DFT results

[r²SCAN shifted to the HSE06 gap] kolbeckite (ScPO4·2H2O): n∞ = 1.58, electronic part of the relative permittivity (εel) = 2.50, real part of the complex refractive index at 589 nm = 1.59, Δn (long-wavelength limit) = 0.031, optical anisotropy Δn (589 nm) = 0.032, Abbe's number = 61; vs lab value: refractive index = 1.59 (kolbeckite, at 589 nm)
[r²SCAN] triclinic Mg2S2O7 (#2): C44 = 49.1 GPa, C55 = 41.3 GPa, C66 = 32.2 GPa, C14 = -10.1 GPa, C15 = 7.9 GPa, C16 = -21.3 GPa
[r²SCAN] orthorhombic In6Cu6La (#71): ε2^inter(3 eV) = 15, ε2^inter(5 eV) = 6.2
[r²SCAN] Mn4CoRu3 (P4/mmm): mean interband ε″ (800–2500 nm) = 49
[r²SCAN] cubic Co3Mn (#225): formation energy = -0.1 eV atom⁻¹
[r²SCAN] tetragonal Pt4CrSr2Ge3 (#115): electric field gradient Vzz at Sr = 1.51 ×10²¹ V/m², EFG asymmetry (Sr) = 0.05, Sr NQCC (absolute value) = 11.1 MHz, highest pure quadrupole resonance frequency of strontium = 1.85 MHz, electric field gradient Vzz at Cr = 0.56 ×10²¹ V/m², EFG asymmetry (Cr) = 0.00
[r²SCAN] BaSrBiNbO6 (P222): mean atoms-in-molecules (AIM) charge on Ba = 1.60 e, mean atoms-in-molecules (AIM) charge on Sr = 1.65 e, mean atoms-in-molecules (AIM) charge on Bi = 1.92 e, mean atoms-in-molecules (AIM) charge on Nb = 2.84 e, mean atoms-in-molecules (AIM) charge on O = -1.33 e
[r²SCAN] trigonal RhRbIO6 (#149): n-type DOS effective mass = 7.0 m_0, effective density of states in the conduction band at 300 K = 4.6e+20 per cm³, gap to the next-higher conduction band in the same spin channel = 2.03 eV, spin splitting between the conduction band edges = 1.76 eV, mh = 4.9 m_0, DOS effective mass m*_DOS (holes) = 3.3 m_0
[HSE06] rhombohedral VKCs2F6 (#166): computed lowest direct bandgap = 3.72 eV
[r²SCAN+rVV10] CsNaTe (P4/nmm): n-type DOS effective mass = 0.25 m_0, effective density of states in the conduction band at 300 K = 3.1e+18 per cm³, energy separation to the next conduction band = 0.13 eV, mh = 1.5 m_0, DOS effective mass m*_DOS (holes) = 2.4 m_0, valence band effective density of states Nv at 300 K = 9.6e+19 per cm³
[r²SCAN+U] ZnMnO2 (Pna21): Mn NQCC (absolute value) = 4.25 MHz, highest pure quadrupole resonance frequency of manganese = 1.15 MHz
[r²SCAN] monoclinic Ga3AgCa3 (#12): mean atoms-in-molecules (AIM) charge on Ca = 1.36 e, mean atoms-in-molecules (AIM) charge on Ag = -0.90 e, mean atoms-in-molecules (AIM) charge on Ga = -1.06 e